MgScSe2I [I-4m2, No. 119]; MS2; theoretical smallest valence-to-conduction band gap at the same k-point 2.255 eV
Mg2Cd4Se3Te3 [P3m1, No. 156], on the lattice of Mg2Zn4Se3Te3; PBE; me* 0.12 m_0
NiAs-type TiAs, +1.6% biaxial strain in the (0001) plane; r²SCAN; V/N 18 Å^3/atom
YF3 [Pm-3m, No. 221]; PBE0; theoretical smallest valence-to-conduction band gap at the same k-point 10.48 eV